DFT results

## NaCl-type DySe (111), outermost layer a half layer of Se, subsurface Dy
r2SCAN meta-GGA results
tensile surface stress averaged over directions: 1.4 N/m

## CaRu2GeC (001) [Cmcm, #63], outermost layer a half layer of CaGe, subsurface Ru
r2SCAN meta-GGA results
tensile surface stress averaged over directions: 1.6 N/m

## La2Al2Ge [Cmcm], (021) surface, ending in La over La and Al
r2SCAN meta-GGA results
tensile surface stress averaged over directions: 0.9 N/m

## Ba2RuOF6 (010) [Cc, #9], outermost layer F, subsurface F and Ba
r2SCAN meta-GGA results
tensile surface stress averaged over directions: 0.5 N/m

## MnCoGa2 [P4/mmm], (100) surface, ending in half a plane of Ga over MnCo
r2SCAN meta-GGA results
tensile surface stress averaged over directions: 0.9 N/m

## Pd5Al3 (100) [Pbam, #55], outermost layer Pd, subsurface Al
r2SCAN meta-GGA results
tensile surface stress averaged over directions: 1.3 N/m

## Cs2HgI4 (10-1) [P21/m, #11], outermost layer Cs, subsurface I
r2SCAN+rVV10 results
tensile surface stress averaged over directions: 0.0 N/m

## SrS3 (100) [Aea2, #41], outermost layer S, subsurface SrS
r2SCAN+rVV10 results
tensile surface stress averaged over directions: 0.4 N/m

## Co3ZnGa2 (110) [P4/mmm, #123], outermost layer Co3ZnGa2, subsurface Co3ZnGa2
r2SCAN meta-GGA results
tensile surface stress averaged over directions: 2.0 N/m

## NbMnP (001) [Pnma, #62], outermost layer Mn, subsurface P
r2SCAN meta-GGA results
tensile surface stress averaged over directions: 1.7 N/m

## BaMg2Ag4 (101) [I4/mmm, #139], outermost layer a half layer of Ba, subsurface Mg
r2SCAN meta-GGA results
tensile surface stress averaged over directions: 0.6 N/m

## CuNbF6 (110) [Fm-3m, #225], outermost layer 2 F, subsurface CuNbF2
r2SCAN meta-GGA results
tensile surface stress averaged over directions: 0.7 N/m

## Mg6Pd (111) [Cmcm, #63], outermost layer Mg, subsurface Mg and Mg
r2SCAN meta-GGA results
tensile surface stress averaged over directions: 0.5 N/m

## CaLaMg (100) [P4/nmm, #129], outermost layer a half layer of CaLaMg, subsurface CaLaMg
r2SCAN meta-GGA results
tensile surface stress averaged over directions: 0.7 N/m

## Ti3Ni4Zn (10-11) [R-3m, #166], outermost layer a half layer of Zn, subsurface Ni
r2SCAN meta-GGA results
tensile surface stress averaged over directions: 2.1 N/m

## NbRh (101) [Pmma, #51], outermost layer Rh, subsurface Nb
r2SCAN meta-GGA results
tensile surface stress averaged over directions: 2.3 N/m